Within GGA-PBE, NaLiGe2Si2N6 [Cm] is found to have a mean nearest-neighbour (NN) distance of sodium for a coordination number of 4 of 2.335 Å and a mean nearest-neighbour (NN) distance of lithium for a coordination number of 4 of 2.313 Å.
Within GGA-PBE, Na4B2O5 [C2/c] is found to have a mean nearest-neighbour (NN) distance of sodium for a coordination number of 4 of 2.399 Å.
Within GGA-PBEsol, NaLi3B4O8 [P1] is found to have a mean nearest-neighbour (NN) distance of sodium for a coordination number of 4 of 2.203 Å.